DFT results

Formula, Symmetry, Case, Functional, Remark, "Relaxation volume (charge +2, Fermi level at the valence band top) [Å³]", "Relaxation volume (charge +2, Fermi level at the conduction band bottom) [Å³]"
α-Al₂O₃, R-3c, "tantalum interstitial, in the lowest-energy configuration along its migration path", r2SCAN, a rival form or path lies close; not checked against measurements, 23.9, 39.8